First-principles data

ωB97X-D3(BJ) gives the reactant complex of the gas-phase oxidative addition MoCp2 + SiH2Cl2 → Mo(SiH2Cl)Cp2Cl (triplet spin state) an entropy with respect to the infinitely separated reactants (298 K, 1 bar) of -143.2 J/(mol K), a Hirshfeld group charge Q of the atoms originating from the first reactant of -0.02 e and an α minus β electron population on the first reactant's atoms of 1.98.
HISS predicts that the N_O defect in a-In-Ga-O (In/Ga = 2/1) (E_F = E_CBM, μ referenced to ½N2 and ½O2) (remark: a learned potential made the glass; not checked against measurements, and a related check on crystals missed) has a site-to-site variation (standard deviation) of ΔH_f for the defect with charge +1 of 0.58 eV and a site-to-site variation (standard deviation) of ΔH_f for the defect with charge -1 of 0.28 eV.
DFT (LDA) gives an antiparallel bilayer of SnSe2 sliding from AbC AcB to AbC BaC stacking (at +2% biaxial strain, sites lettered from the bottom, anions in capitals) (remark: not checked against measurements; the LDA lacks long-range dispersion) an energy per unit area required to separate the layers of 15.15 meV Å⁻².
DD-RSH-CAM predicts that Se at the O position in monoclinic ZrO2 (substitutional on Wyckoff letter e (multiplicity 4), CN(Zr) = 3, CN(O) = 1, overall mean neighbour distance 2.21 Å) (remark: an unsure finite-size correction) has a (+4/+6) transition level above the valence band of 1.72 eV and a (+4/+6) transition level below the conduction band of 4.57 eV.
r2SCAN+rVV10 predicts that the reaction OH* + MeSH → SMe* + H2O (MeSH = methanethiol) on amorphous SiO2 with 4.1 OH/nm² (surface cell area 1.45 nm²) (remark: this method missed its lab check on barriers; one patch of a glass that a learned potential made; the adsorbed and transition states count from slightly different forms of the surface; the reference surface relaxed to a lower form; the slab has a lower form) has a surface reaction barrier starting from the adsorbed state of 1.75 eV.
DFT-r2SCAN predicts that a Zn atom (bonded to 5 O; 3.95 Å from the defect) at an O vacancy (charge 0; the missing O was bonded to 1 Ga and 3 Zn; nearest metals Zn at 1.5 Å, Ga at 1.7 Å, Zn at 1.8 Å, Zn at 2.5 Å and Ga at 3.3 Å) in amorphous Ga-Zn-O with Ga:Zn = 1:1 (remark: such values missed their lab check; a learned potential made the glass) has a ⁶⁷Zn quadrupolar coupling constant C_Q of -10.0 MHz and a quadrupolar asymmetry of 0.28.
DD-PBE0 on HSE06 geometries predicts that a F interstitial defect next to a H interstitial defect in alpha-GaN (charge +1, spin 1/2, about C1 symmetry, nucleus: N with 4 Ga at 1.93 to 1.96 Å, 2.56 Å from the atom with the most spin) (remark: a lower, rearranged state exists) has an a_iso(¹⁴N) of 11.9 MHz, a ¹⁴N anisotropic hyperfine constant b (A∥ = a + 2b) of 4.32 MHz, a ¹⁴N nuclear quadrupole coupling constant of 0.56 MHz and a Voronoi atomic spin population ρ of 0.077 electrons.
rev-vdW-DF2 gives CNC(CH3)NC* → CH3CNC* + CN* on Ru(10-15) (remark: not checked against measurements) a reaction energy E_rxn, non-interacting separate adsorbates of -0.59 eV.
r2SCAN+rVV10 gives a Cl atom (bonded to 3 Rh of the surface) of reacted SiMe3Cl (split into C2H6Si (on Rh), CH3 (on Rh) and Cl (on Rh)) on uncovered (111) face of rhodium (coverage = 1.01/nm2) (remark: other products may be lower) a shortest Cl–Rh bond length to the surface of 2.43 Å, a Cl-Rh bond length to surface (max) of 2.47 Å and a perpendicular height above the outermost heavy atom of the adsorbate-free substrate of 1.9 Å.
LAK on r2SCAN geometries gives an O atom (bonded to 1 In, 1 Ga and 1 Zn; 3.12 Å from the defect) at interstitial H (charge -1; as H on metal; nearest metals Ga at 1.6 Å, Ga at 2.5 Å, In at 2.7 Å, Ga at 3.2 Å and Ga at 3.8 Å) in low-density a-InGaZnO4 model with ρ = 5.24 g·cm⁻³ (remark: such values missed their lab check; a learned potential made the glass; usually not the lowest form at this charge) a ¹⁷O quadrupolar coupling constant C_Q of 4.06 MHz.
r2SCAN+rVV10 predicts that the ligand transfer F* + BCl3 → Cl* + BFCl2, which hands Cl to a top Ca atom (originally bonded to 7 F) on CaF2(111) (1.52 nm² cell) has a change in zero-point energy on adsorption, before reaction of 0.05 eV and a ZPE(separated products) − ZPE(separated reactants) of 0.03 eV.
LC-ωPBE-D3(BJ)/SMD//B3LYP-D4 predicts that the wet-etch reaction in which liquid water breaks the Si-Si bond of silicon modeled as a Si(SiH3)2(OH)-SiH3 cluster (no further explicit waters, etchant at 1 mol/L, direct path with no adduct) (remark: this method missed its lab check) has an overall free-energy barrier ΔG‡ (25 °C, largest climb from the reactants or any earlier minimum) of 162.3 kJ mol⁻¹ and a log10(k_Eyring/s⁻¹) per bond at 25 °C in pure water of -15.6.
DFT-HSE06 gives Gd at the Ga position in alpha-Ga2O3 (remark: a charge may not be stable; the host's gap may be too narrow; 4f levels left out) a (0/+1) donor level above the valence band of 0.49 eV and a (0/+1) donor level below the conduction band of 4.14 eV.
rev-vdW-DF2//r2SCAN+rVV10 gives the reaction AlCl3(g) → AlCl2* + Cl* (dissociative adsorption; AlCl2 goes to the N atom and Cl to the Al atom) at two bonded surface atoms (bare Al and bare N) on clean AlN(10-10) surface (1.23 nm² supercell) (remark: not checked against measurements) a precursor-state adsorption energy before reaction (negative = bound) of -3.97 eV and an overall reaction energy, from the separated reactants to the product of -4.07 eV.
B2GP-PLYP-D3(BJ)//ωB97X-D3(BJ) gives the gas-phase dissociative electron attachment e⁻ + AlH(SMe) → AlH + SMe⁻ (remark: not checked against measurements) a thermochemical threshold E_th(0 K) of 0.69 eV.
r2SCAN+rVV10 gives perovskite LaLuO3 ((001) film at 0% biaxial strain, space group Pnma, pseudocubic axes a ≤ b) (remark: this method missed its lab check; r2SCAN+rVV10 missed a lab check of how strain shifts anatase's soft mode) a polar soft-mode frequency ω_SM along a of 131 cm-1, a frequency of the soft mode polarized along b of 91 cm-1, an ω_soft (E ∥ c) of 131 cm-1, an a-axis soft-mode contribution normalized to the a-axis ionic dielectric constant of 0.19, a soft-mode dielectric strength normalised to the sum over all polar phonons (E ∥ b) of 0.35 and a proportion of the ionic dielectric response along c arising from the soft phonon of 0.20.